Computed values

formula; case; method; remark; result
amorphous In-Ga oxide (In:Ga = 3:1); "11 O atoms (those within 4 Å of the defect) at an O vacancy (charge 0; the missing O was bonded to 2 In and 2 Ga; nearest metals Ga at 1.8 Å, In at 1.9 Å, Ga at 2.2 Å, In at 2.7 Å and Ga at 3.3 Å)"; DFT (r2SCAN); "not checked against measurements; a learned potential made the glass; it may ionize in a larger cell"; average defect-induced change in the initial-state O 1s binding energy of the same atoms -0.01 eV
amorphous SiO2 with 4.1 OH per nm²; "band of the rock of CH2 bonded to C and N (mixed with the rock of CH3 bonded to C; rock of CH3 bonded to N; the higher in wavenumber of 2 such; 2 modes per cell) at the reacting site before the step O-H* + O-Hf(NEtMe)3* → (O)2Hf(NEtMe)2* + HNEtMe (earlier: Hf(NEtMe)4 binds at O-H and loses NEtMe as HNEtMe), 1.5 nm² cell"; DFT (PBEsol); "such values missed their lab check in r2SCAN+rVV10; one small patch, and a learned potential made the glass"; intensity-weighted centroid of the harmonic frequencies 1114 cm-1